Calculated properties

Calculations on an O atom (neighbours Zn at 1.91 Å (which has 4 O), Zn at 2.03 Å (5 O), In at 2.16 Å (6 O), Zn at 2.28 Å (5 O)) in amorphous 3:1:1 indium-gallium-zinc oxide (defect-free, quenched sample 1, 1 eV broadening, energy scale calibrated to ZnO's measured peak) with r2SCAN with half a core hole (remark: not checked against measurements; a learned potential made the glass) yield a peak cross-section of the O K-edge absorption (1st of 5 peaks) of 1.16 Mb, a peak cross-section of the O K-edge absorption (2nd of 5 peaks) of 1.00 Mb, a peak cross-section of the O K-edge absorption (3rd of 5 peaks) of 0.67 Mb, a peak cross-section of the O K-edge absorption (4th of 5 peaks) of 0.57 Mb and a peak cross-section of the O K-edge absorption (5th of 5 peaks) of 0.48 Mb.

With r2SCAN with half a core hole, we obtain for an O atom (neighbours Zn at 1.91 Å (which has 4 O), Zn at 1.91 Å (4 O), Zn at 1.94 Å (4 O), Zn at 2.05 Å (5 O)) in In-Zn-O in the amorphous phase (In:Zn at. ratio 1:3) (defect-free, quenched sample 4, 1 eV broadening, energy scale calibrated to ZnO's measured peak) (remark: not checked against measurements; a learned potential made the glass) a peak cross-section of the O K-edge absorption (1st of 2 peaks) of 1.29 Mb and a peak cross-section of the O K-edge absorption (2nd of 2 peaks) of 0.61 Mb.

Calculations on an O atom (neighbours Zn at 1.83 Å (which has 3 O), Zn at 1.90 Å (4 O), Zn at 1.96 Å (4 O)) in amorphous 1:3:6 indium-gallium-zinc oxide (defect-free, quenched sample 1, 1 eV broadening, energy scale calibrated to ZnO's measured peak) with r2SCAN with a full core hole (remark: not checked against measurements; a learned potential made the glass) yield a peak cross-section of the O K-edge absorption (1st of 3 peaks) of 1.00 Mb, a peak cross-section of the O K-edge absorption (2nd of 3 peaks) of 0.78 Mb and a peak cross-section of the O K-edge absorption (3rd of 3 peaks) of 0.50 Mb.

With LAK with a full core hole on r2SCAN geometries, we obtain for the mean spectrum of 32 random O atoms in In2O3 with an amorphous structure (defect-free, 1 eV broadening, energy scale calibrated to ZnO's measured peak) (remark: not checked against measurements; a learned potential made the glass) a peak cross-section of the O K-edge absorption (1st of 2 peaks) of 0.97 Mb and a peak cross-section of the O K-edge absorption (2nd of 2 peaks) of 0.71 Mb.